When a P_O center in bixbyite In2O3 (q = +3, P relaxed off-site to a vacancy–interstitial-like geometry, no electron–phonon scattering, defect density 1e20 cm⁻³, T = 300 K, relaxation time approximation) is calculated with HSE06 (partly with r²SCAN force constants) + T-matrix and Boltzmann transport (remark: the same calculation in r2SCAN missed its lab check on dopants that give free carriers; the defect's scattering is probably a little low), the phonon frequency at 50% thermal conductivity accumulation is 1.2 THz and the phonon mean free path Λ corresponding to a normalized cumulative thermal conductivity of 50% is 150 nm.
When a Cr_B center in zinc-blende BP [No. 216] (-1 charge state, 1 × 10²⁰ defects per cm³, at 300 K within the relaxation time approximation, excluding scattering by free carriers) is calculated with HSE06 (partly with r²SCAN force constants) + T-matrix and Boltzmann transport (remark: the same calculation in r2SCAN missed its lab check on dopants that give free carriers; from a small supercell, whose images affect the defect strongly), the phonon frequency at 50% thermal conductivity accumulation is 3.0 THz and the phonon mean free path Λ corresponding to a normalized cumulative thermal conductivity of 50% is 840 nm.
We ran r²SCAN + T-matrix and Boltzmann transport on a Cr_Ge center in zinc-blende GeSi (300 K, relaxation time approx., ordered approximant, 1e20 defects/cc, each with charge -1 and 3 unpaired e⁻, excl. free-carrier scattering) (remark: this method missed its lab check on dopants that give free carriers; leaves out scattering by the defect's spin or reorientation; rough, as its electronic state depends on the k-points; the real, disordered material conducts heat much less well) and found that its phonon frequency at 50% thermal conductivity accumulation is 3.3 THz and its phonon mean free path Λ corresponding to a normalized cumulative thermal conductivity of 50% is 50 nm.
We ran r²SCAN + T-matrix and Boltzmann transport on interstitial P in cubic BAs [F-43m] (charge +1, no free-carrier scattering, 1e20 defects/cm³, 300 K, relaxation-time approximation) (remark: this method missed its lab check on dopants that give free carriers) and found that its phonon frequency at 50% thermal conductivity accumulation is 4.4 THz and its phonon mean free path Λ corresponding to a normalized cumulative thermal conductivity of 50% is 110 nm.
We ran r²SCAN + T-matrix and Boltzmann transport on Nb on In's site in zinc-blende InAs [F-43m] (charge +1, 1 unpaired electron, no free-carrier scattering, 1e20 defects/cm³, 300 K, relaxation-time approximation) (remark: this method missed its lab check on dopants that give free carriers; the defect's scattering is probably a little low; leaves out scattering by the defect's spin or reorientation; the host's gap nearly or wholly closes in this functional; sensitive to a small gap between the defect's levels) and found that its phonon frequency at 50% thermal conductivity accumulation is 0.96 THz and its phonon mean free path Λ corresponding to a normalized cumulative thermal conductivity of 50% is 310 nm.
When a Co_Ga center in zinc-blende GaSb (charge state -1, 3 unpaired electrons, free-carrier scattering neglected, defect concentration 1 × 10²⁰ cm⁻³, T = 300 K, RTA) is calculated with PBEsol (partly with r²SCAN force constants) + T-matrix and Boltzmann transport (remark: the same calculation in r2SCAN missed its lab check on dopants that give free carriers; the defect's scattering is probably a little low; leaves out scattering by the defect's spin or reorientation; the host's gap nearly or wholly closes in this functional), the phonon frequency at 50% thermal conductivity accumulation is 1.1 THz and the phonon mean free path Λ corresponding to a normalized cumulative thermal conductivity of 50% is 450 nm.
When a Pd_Zn center in wurtzite ZnO [No. 186] (charge state +1, 3 unpaired electrons, free-carrier scattering neglected, defect concentration 1 × 10²⁰ cm⁻³, T = 300 K, RTA) is calculated with HSE06 (partly with r²SCAN force constants) + T-matrix and Boltzmann transport (remark: the same calculation in r2SCAN missed its lab check on dopants that give free carriers; the defect's scattering is probably a little low; leaves out scattering by the defect's spin or reorientation), the phonon frequency at 50% thermal conductivity accumulation is 1.8 THz and the phonon mean free path Λ corresponding to a normalized cumulative thermal conductivity of 50% is 170 nm.
We ran HSE06 (partly with r²SCAN force constants) + T-matrix and Boltzmann transport on a H_Se center in sphalerite ZnSe (defect charge +1, H in a relaxed off-site position, scattering by free carriers excluded, 1e20 defects per cm³, at 300 K within the RTA) (remark: the same calculation in r2SCAN missed its lab check on dopants that give free carriers; the defect's scattering is probably a little low) and found that its phonon frequency at 50% thermal conductivity accumulation is 1.1 THz and its phonon mean free path Λ corresponding to a normalized cumulative thermal conductivity of 50% is 97 nm.
When a Pt_i center in beta-Si3N4 (defect charge q = 0, n_def = 1 × 10^20 cm^-3, T = 300 K, RTA solution) is calculated with PBEsol (partly with r²SCAN force constants) + T-matrix and Boltzmann transport (remark: the same calculation in r2SCAN missed its lab check; may not be converged in the phonon mesh; the change in the bonds probably reaches beyond the atoms calculated; this method makes the pure crystal's conductivity far too high), the phonon frequency at 50% thermal conductivity accumulation is 5.2 THz and the phonon mean free path Λ corresponding to a normalized cumulative thermal conductivity of 50% is 110 nm.
When interstitial Fe in α-Al2O3 [R-3c] (neutral, 2 unpaired electrons, 1e20 defects/cm³, 300 K, relaxation-time approximation) is calculated with r²SCAN + T-matrix and Boltzmann transport (remark: this method missed its lab check; leaves out scattering by the defect's spin or reorientation; may not be converged in the phonon mesh), the phonon frequency at 50% thermal conductivity accumulation is 4.7 THz and the phonon mean free path Λ corresponding to a normalized cumulative thermal conductivity of 50% is 34 nm.
We ran PBEsol (partly with r²SCAN force constants) + T-matrix and Boltzmann transport on a Na_C center in 4H-SiC (4H, hexagonal C site, q=+2, 1 unpaired e⁻, Na in a vacancy–interstitial-like position, 1·10²⁰ defects per cm³, free-carrier scattering neglected, 300 K, single-mode RTA) (remark: the same calculation in r2SCAN missed its lab check on dopants that give free carriers; the defect's scattering is probably a little low; leaves out scattering by the defect's spin or reorientation; may not be converged in the phonon mesh; from a small supercell, whose images affect the defect strongly; rough, as a distortion around the defect is nearly unstable; sensitive to a small gap between the defect's levels) and found that its phonon frequency at 50% thermal conductivity accumulation is 2.6 THz and its phonon mean free path Λ corresponding to a normalized cumulative thermal conductivity of 50% is 760 nm.
When a Co_Hf center in baddeleyite-type HfO2 (charge state -2, 3 unpaired electrons, free-carrier scattering neglected, defect concentration 1 × 10²⁰ cm⁻³, T = 300 K, RTA) is calculated with HSE06 (partly with r²SCAN force constants) + T-matrix and Boltzmann transport (remark: the same calculation in r2SCAN missed its lab check on dopants that give free carriers; the defect's scattering is probably a little low; leaves out scattering by the defect's spin or reorientation; the host's anharmonic force constants fit less well than usual), the phonon frequency at 50% thermal conductivity accumulation is 2.2 THz and the phonon mean free path Λ corresponding to a normalized cumulative thermal conductivity of 50% is 38 nm.
We ran r²SCAN + T-matrix and Boltzmann transport on a Cr_Al center in 2H-AlN (charge state -1, 4 unpaired electrons, free-carrier scattering neglected, defect concentration 1 × 10²⁰ cm⁻³, T = 300 K, RTA) (remark: this method missed its lab check on dopants that give free carriers; the defect's scattering is probably a little low; leaves out scattering by the defect's spin or reorientation) and found that its phonon frequency at 50% thermal conductivity accumulation is 5.6 THz and its phonon mean free path Λ corresponding to a normalized cumulative thermal conductivity of 50% is 86 nm.
When a Fe_Al center in B3 AlSb (neutral defect with 5 unpaired electrons, concentration 1 × 10²⁰ cm⁻³, T = 300 K, RTA) is calculated with r²SCAN + T-matrix and Boltzmann transport (remark: this method missed its lab check; leaves out scattering by the defect's spin or reorientation), the phonon frequency at 50% thermal conductivity accumulation is 1.4 THz and the phonon mean free path Λ corresponding to a normalized cumulative thermal conductivity of 50% is 240 nm.
We ran HSE06 (partly with r²SCAN force constants) + T-matrix and Boltzmann transport on Mg on C's site in C [Fd-3m] (neutral, 2 unpaired electrons, 1e20 defects/cm³, 300 K, relaxation-time approximation) (remark: the same calculation in r2SCAN missed its lab check; leaves out scattering by the defect's spin or reorientation; rough, as its spin state depends on the k-points; rough, as a distortion around the defect is nearly unstable) and found that its phonon frequency at 50% thermal conductivity accumulation is 13 THz and its phonon mean free path Λ corresponding to a normalized cumulative thermal conductivity of 50% is 78 nm.
When Co on Ge's site in diamond-cubic Ge [Fd-3m] (neutral, 1 unpaired electron, 1e20 defects/cm³, 300 K, relaxation-time approximation) is calculated with HSE06 (partly with r²SCAN force constants) + T-matrix and Boltzmann transport (remark: the same calculation in r2SCAN missed its lab check; leaves out scattering by the defect's spin or reorientation; from a small supercell, whose images affect the defect strongly), the phonon frequency at 50% thermal conductivity accumulation is 1.1 THz and the phonon mean free path Λ corresponding to a normalized cumulative thermal conductivity of 50% is 470 nm.